First-principles data

BaGa2SiSe6 (space group P1), (100) surface
functional: r²SCAN
remark: may be polar
specific surface energy: 0.48 J/m2

Hf₈C₄N(0001) surface (space group R-3m, no. 166)
functional: r²SCAN
specific surface energy: 1.86 J/m2

CuMn₂O₅(1 1 -2) surface (space group C2/c, no. 15)
functional: r2SCAN+U+rVV10
remark: may be polar
specific surface energy: 1.40 J/m2

Ag2GaTe3 (space group Cc), (13-3) surface
functional: r2SCAN+rVV10
specific surface energy: 0.43 J/m2

Ba3Ge5 (space group Cmcm), (100) surface
functional: LDA
specific surface energy: 0.73 J/m2

V₂Mo₂O₁₁(1 0 0) surface (space group P2₁/m, no. 11)
functional: r2SCAN+U
specific surface energy: 0.17 J/m2

TaRh(2 0 1) surface (space group P4/mmm, no. 123)
functional: r²SCAN
specific surface energy: 2.73 J/m2

chalcopyrite-type zinc tin antimonide(1 1 2) surface
functional: r2SCAN+rVV10
remark: may be polar
specific surface energy: 0.68 J/m2

Mo3Mn3B4 (space group Amm2), (102) surface
functional: r²SCAN
specific surface energy: 3.06 J/m2

Zr₈C₂O(1 0 0) surface (space group C2/m, no. 12)
functional: r2SCAN+rVV10
specific surface energy: 2.10 J/m2

Sr₂Pt₇ZnP₃(1 1 8) surface (space group I-4m2, no. 119)
functional: r²SCAN
specific surface energy: 1.13 J/m2

BaBAsO5 (space group P3121), (21-30) surface
functional: r2SCAN+rVV10
specific surface energy: 0.79 J/m2

AgMg₁₅Hf₈O₃₂(0 0 1) surface (space group Cm, no. 8)
functional: r²SCAN
specific surface energy: 0.81 J/m2

copper germanium sulphide(0 1 1) surface (space group Imm2, no. 44)
functional: r²SCAN
specific surface energy: 0.47 J/m2

La₃Si₂O(0 1 0) surface (space group C2/c, no. 15)
functional: r2SCAN+rVV10
specific surface energy: 0.89 J/m2

Li3Cu8 (space group P-1), (1-30) surface
functional: r²SCAN
specific surface energy: 1.24 J/m2

NaSrAs(20-21) surface (space group P-62m, no. 189)
functional: r²SCAN
specific surface energy: 0.71 J/m2

HfNb₂Mo(1 1 1) surface (space group Fm-3m, no. 225)
functional: r²SCAN
specific surface energy: 2.46 J/m2

OsZn₁₅Sn₁₆As₂₄N₈(0 1 1) surface (space group P1, no. 1)
functional: r²SCAN
remark: may be polar
specific surface energy: 0.67 J/m2

Cu₉Au₅(0 1 0) surface (space group C2/m, no. 12)
functional: r²SCAN
specific surface energy: 1.41 J/m2

Nb₄MoSb₄(1 2 0) surface (space group I4/m, no. 87)
functional: r²SCAN
specific surface energy: 0.88 J/m2

HgPdP₂O₇(1 0 0) surface (space group C2/c, no. 15)
functional: r²SCAN
specific surface energy: 0.53 J/m2

Zr4PdGa (space group P4/mcc), (210) surface
functional: r²SCAN
specific surface energy: 1.88 J/m2

Ca₃NF₃(3 1 0) surface (space group Pm-3m, no. 221)
functional: r2SCAN+rVV10
specific surface energy: 0.97 J/m2

Fe₃Al₂(02-21) surface (space group R-3m, no. 166)
functional: r²SCAN
remark: perhaps lowered by a distortion
specific surface energy: 1.86 J/m2

Ca3CoMnO6 (space group R-3c), (11-20) surface
functional: r²SCAN
specific surface energy: 1.17 J/m2

Sc₃Ag₄Al₄(1 1 0) surface (space group Immm, no. 71)
functional: LDA
specific surface energy: 1.50 J/m2

indium trichloride(0 0 1) surface (space group Cmcm, no. 63)
functional: r²SCAN
specific surface energy: 0.20 J/m2

Sc₂AgTe(0 1 0) surface (space group Cmcm, no. 63)
functional: r²SCAN
specific surface energy: 0.21 J/m2

CaPt5 (space group P6/mmm), (21-30) surface
functional: r²SCAN
specific surface energy: 1.69 J/m2

BaRhGe3 (space group I4mm), (100) surface
functional: r²SCAN
specific surface energy: 0.82 J/m2

YPd₂Al(0001) surface (space group P6₃/mmc, no. 194)
functional: r²SCAN
specific surface energy: 1.38 J/m2